Simulation summary

When Li on Hf's site in monoclinic HfO2 in P21/c (net spin 0 μB at charge -1 and 1 μB at charge -2, in a metastable form at charge -2) is calculated with HISS (remark: one charge is never the lowest (negative U); one vibration describes it poorly; such values missed their lab check), the effective harmonic phonon energy of the q = -1 potential energy curve in the -1/-2 configuration coordinate diagram is 98 meV and the effective harmonic phonon energy of the q = -2 potential energy curve in the -1/-2 configuration coordinate diagram is 37 meV.